First-principles data

Compound, Symmetry, System, Functional, Remark, Result
gas-phase protolysis MoH2(EtCp)2 + HCOOH → MoH2(EtCp)(HCOO) + EtCpH, -, EtCpH: 1-ethylcyclopentadiene, r2SCAN-D4//ωB97X-D3(BJ), the same calculation in ωB97M-V missed its lab check on activation energies; the saddle lies below the separated products, enthalpy of the singlet transition state relative to the separated reactants at 298 K 111.5 kJ mol⁻¹
amorphous gallium-zinc oxide (1:1 Ga:Zn), -, "Zn atom (bonded to 4 O at 1.88 to 2.07 Å), quenched structure 3, no defects", LAK on r2SCAN geometries, such values missed their lab check; a learned potential made the glass, ⁶⁷Zn NQCC (C_Q) 24.3 MHz
amorphous In-Zn oxide (In:Zn = 1:5), -, O atom (of those within 4 Å) whose 1s level changes most at interstitial H (charge -1), r2SCAN ΔSCF, "not checked against measurements; a learned potential made the glass; without the cell's charged background, about 0.2 eV higher per unit of positive charge; some sites aren't minima in HSE06; some sites include a lasting rearrangement of the glass; most sites probably have a lower form", "O 1s core-level shift (CLS) averaged over 24 sites and referenced to the mean O binding energy in the defect-free film -0.16 eV; O 1s core-level binding energy shift relative to the O average in the defect-free film (minimum over 24 sites) -0.97 eV; O 1s binding energy minus its mean over O atoms in the defect-free film, highest of 24 sites 0.50 eV; relative O 1s binding energy (O mean in the defect-free film set to zero), mean across the 3 sites with 1 In + 2 Zn coordination -0.67 eV; relative O 1s binding energy (O mean in the defect-free film set to zero), mean across the 8 sites with 1 In + 3 Zn coordination -0.06 eV; average O 1s binding energy shift of the 7 O atoms coordinated by 4 Zn, with respect to the O average in the defect-free film -0.15 eV"
alpha-alumina, #167, "C_O defect, total magnetic moment 0 μB for q = +6 and 1 μB for q = +5, metastable configuration at q = +6", r²SCAN, it has rearranged away from the named sites; one charge is never the lowest (negative U); the same atoms are lower as another defect; an unsure charge correction; such energies were too low in their lab check, "vertical optical emission energy, conduction band to defect, charge +6 before capture 4.62 eV; Franck-Condon photoionization energy for hole release from charge +6 2.53 eV"
bare (110) surface of GaAs, -, "etch step *AsH2 + *AsH → *As + AsH3(g) (AsH3 forming from AsH2 and a neighbouring AsH; once the site has reacted with 3 HCl), simulation cell of 1.35 nm²", r2SCAN+rVV10, not checked against measurements; a better way to the gas may need less; the product's form varies between like surfaces, desorption energy of the gas-phase product 0.83 eV
low-cristobalite SiO2(101) carrying 4.9 single silanol (≡Si–OH) sites per nm², -, "etch step (*NH)SiF2(CH3) + H2O(g) → *NH2 + SiF2(CH3)(OH)(g) (H2O breaking the last Si-N back bond), simulation cell of 1.63 nm²", r2SCAN+rVV10, this method missed its lab check on barriers, intrinsic activation barrier (referenced to the adsorbed reactants) 1.18 eV; transition state energy ETS referenced to the free reactants 0.52 eV; ΔE‡_rev (adsorbed products → TS) 1.20 eV
"HF-dosed hydroxylated m-ZrO2(001), 7.5 bridging OH/nm² before dosing and 3.7 HF/nm² adsorbed", -, "reaction HF(g) → HF(surface, split or whole), surface area of 1.07 nm² per cell", RPA@PBEsol//r2SCAN+rVV10, not checked against measurements, mean energy of reaction for building up this coverage from zero -1.31 eV
amorphous In-Ga-Zn oxide (In:Ga:Zn = 3:2:1), -, "Zn atom (bonded to 5 O at 2.00 to 2.12 Å), defect-free, quenched sample 4", LAK on r2SCAN geometries, "such values missed their lab check; a learned potential made the glass; the sign means little, as η is near 1", ⁶⁷Zn NQCC (C_Q) 14.3 MHz
rutile germanium dioxide, #136, "Tc_Ge defect, charge +2, spin 1/2, about D2h symmetry, nucleus: Tc with 6 O at 1.88 Å, part of the defect and with the most spin", HSE06, "transition-metal guests' couplings missed their lab check; the orbital term is left out, and may be large", a_iso for technetium-99 -251 MHz; technetium-99 anisotropic hyperfine coupling b (A∥ = a + 2b) -136 MHz
amorphous In-Ga-Zn-O (In:Ga:Zn = 1:1:2), -, "O atom (bonded to 1 In, 1 Ga and 1 Zn; 3.44 Å from the defect) at an O vacancy (charge +2; the missing O was bonded to 1 Ga and 2 Zn; nearest metals Zn at 2.4 Å, Zn at 2.5 Å, Ga at 3.0 Å, Zn at 3.1 Å and Ga at 3.3 Å)", r²SCAN, "not checked against measurements; a learned potential made the glass; without the cell's charged background, about 0.2 eV higher per unit of positive charge; with the core hole its sign may differ", initial-state O 1s binding energy relative to the average for oxygen in the defect-free film 0.28 eV; defect-induced initial-state shift in the O 1s binding energy of the same atom 0.33 eV
SiH2Cl2 on AlN(10-10) with every top Al capped by one OH and every top N capped by one H, -, "molecular adsorption, coverage 1.08 nm⁻²", r2SCAN+rVV10, "not checked against measurements; the surface is metastable, as it has a lower form", binding energy to the surface (negative if bound) -0.62 eV
surface reaction CH3CH2OH* → CH3CH2O* + H* on the (111) face of rhodium at an initial methylcyclopentadienyl (MeCp) coverage of 1.9 nm⁻², -, in-plane cell area 1.57 nm², rev-vdW-DF2, not checked against measurements, "reaction energy E_rxn, non-interacting separate adsorbates -0.16 eV"